Computed values

formula  space group  system  theory  remark  result
Ni  Fm$\bar{3}$m  freestanding 1.84-nm-thick (110)-oriented thin film, 15 atomic layers  r²SCAN on rescaled PBEsol geometries  this method missed its lab check on elements' work functions  work function 4.28 eV
corundum (Al$_{2}$O$_{3}$)  -  interstitial Pt, net spin 1 μB at charge +3 and 0 μB at charge +2  r2SCAN meta-GGA  the same atoms are lower as another defect; a lower electronic state was found; from an extrapolated curve; such barriers missed their lab check, and real ones can be far lower  classical capture barrier from the configuration-coordinate curves (electron capture at charge +3) 1.62 eV
ferroelectric orthorhombic HfO$_{2}$  -  Sc dopant on a Hf site adjacent to a Zr dopant on a Hf site, charge 0, spin 1/2, about C1 symmetry, nucleus: Zr with 7 O at 2.02 to 2.29 Å, part of the defect, 3.73 Å from the atom with the most spin  HSE06 hybrid DFT  the electron may be partly the host's own  quadrupole coupling eQVzz/h of ⁹¹Zr 20.8 MHz; field-gradient asymmetry η 0.87; net spin on the atom (in its Voronoi cell) -0.001 electrons
clean GaP(110)  -  etch step *GaF2 + HF(g) → *GaF2-F + H (on 1 P), where F is shared with Ga (HF splitting its H-F bond; once the site has reacted with 2 HF), 1.25 nm² cell  HSE06-D3(BJ)//r²SCAN+rVV10  not checked against measurements; a barrierless path may exist  activation barrier (from an intermediate) 0.61 eV; transition-state energy (relative to the separated reactants) -0.60 eV; reverse barrier (from an intermediate) 0.69 eV
hydroxylated hexagonal La$_{2}$O$_{3}$(0001) surface at a coverage of 10.0 OH nm⁻²  -  surface O atom (bonded to 3 La, and to Zr of the adsorbate; 0.4 Å below the adsorbate-free surface's top heavy atom) beside the adsorbed product of the step O-Zr(C5H5)(NMe2)2* + H2O → O-Zr(C5H5)(NMe2)(OH)* + HNMe2 (earlier: ZrCp(NMe2)3 binds at O-H and loses NMe2 as HNMe2), coverage 0.83 per nm²  r²SCAN on r²SCAN+rVV10 geometries  one of several forms of this termination; the surface is metastable, as it has a lower form; the product may have lower forms; a little less sure, as it converged slowly  Bader charge of O (with the core hole, counting its charge) -0.80 e
Cu  Fm$\bar{3}$m  substitutional Bi (Cu site) at the 1/2⟨110⟩ dislocation of 60° character, Burgers vector 1/2⟨110⟩, line along ⟨110⟩, glide plane (111), one defect per 7.6 Å of line  DFT (PBEsol)  -  distance from Bi to its nearest atom (in the bulk) 2.61 Å; Löwdin charge of Bi (in the bulk) -0.75 e
clean Ir(111)  -  C atom (bonded to 3 C, and to Ir of the surface) of intact adsorbed (1,3-cyclohexadiene)(methylcyclopentadienyl)iridium, coverage 0.98 per nm²  r²SCAN ΔSCF on r²SCAN+rVV10 geometries  not checked against measurements; partly dissociated, with a bond stretched by over 18%  core-level C 1s binding-energy shift (relative to C bonded to 3 C and Ir in gaseous Ir(MeCp)(chd), after adding the adsorbate-free surface's work function) -0.79 eV; initial-state part of the C 1s shift (relative to C bonded to 3 C and Ir in gaseous Ir(MeCp)(chd), after adding the adsorbate-free surface's work function) 1.66 eV
polar orthorhombic (Pca21) ZrO2 with Sc on 12.5% of the cation sites and Mo on 6.25% of the cation sites  -  stress-free, one quasi-random Zr26Sc4Mo2O64 cell, uniform polarization reversal with the polar and spacer layers swapping roles  r2SCAN meta-GGA  not checked against measurements; another path to the same state is lower  switching barrier 41.7 meV per formula unit